DFT results

VIr3Ga2 [P4/mmm], 193Ir Mössbauer spectrum; DFT-r2SCAN; mean isomer shift δ with respect to metallic iridium -0.15 mm/s
Mg5NbIr6 [Immm], recoil-free γ-ray resonance absorption by iridium-193; DFT-r2SCAN; mean isomer shift δ with respect to metallic iridium 0.09 mm/s
NiIr3 [Pmmm], recoil-free γ-ray resonance absorption by iridium-193; DFT-r2SCAN; mean isomer shift δ with respect to metallic iridium 0.35 mm/s
BaSrIr2 [Amm2], 193Ir Mössbauer spectrum; DFT-r2SCAN; mean isomer shift δ with respect to metallic iridium 2.59 mm/s
La3YIr2 [C2/m], 193Ir Mössbauer spectrum; DFT-r2SCAN; mean isomer shift δ with respect to metallic iridium 3.24 mm/s
Y5Ir4In [P4/mmm], 193Ir Mössbauer spectrum; DFT-r2SCAN; mean isomer shift δ with respect to metallic iridium 1.42 mm/s
Rh4Ir5 [I4/mmm], recoil-free γ-ray resonance absorption by iridium-193; DFT-r2SCAN; mean isomer shift δ with respect to metallic iridium 0.39 mm/s
Sr8RuIr3O16 [I-4], 193Ir Mössbauer spectrum; DFT-r2SCAN; mean isomer shift δ with respect to metallic iridium -1.25 mm/s
Cr3Ir7 [C2/m], 193Ir Mössbauer spectrum; DFT-r2SCAN; mean isomer shift δ with respect to metallic iridium 0.72 mm/s
CrCoIr2 [Pmm2], recoil-free γ-ray resonance absorption by iridium-193; DFT-r2SCAN; mean isomer shift δ with respect to metallic iridium 0.81 mm/s
CaBe2Ge2-type YIr2Si2, recoil-free γ-ray resonance absorption by iridium-193; DFT-r2SCAN; mean isomer shift δ with respect to metallic iridium 0.71 mm/s
Mo2Rh3Ir3 [Pm], recoil-free γ-ray resonance absorption by iridium-193; DFT-r2SCAN; mean isomer shift δ with respect to metallic iridium 0.83 mm/s
La2Ir3Sn5 [Cmc21], recoil-free γ-ray resonance absorption by iridium-193; DFT-r2SCAN; mean isomer shift δ with respect to metallic iridium -0.18 mm/s
Mn2Ir5SiB2 [P4/mbm], recoil-free γ-ray resonance absorption by iridium-193; DFT-r2SCAN; mean isomer shift δ with respect to metallic iridium -0.50 mm/s
Cs3Ir2O6 [R-3], recoil-free γ-ray resonance absorption by iridium-193; DFT-r2SCAN; mean isomer shift δ with respect to metallic iridium -0.42 mm/s
Ti4WIr5 [P4/mmm], 193Ir Mössbauer spectrum; DFT-r2SCAN; mean isomer shift δ with respect to metallic iridium 1.20 mm/s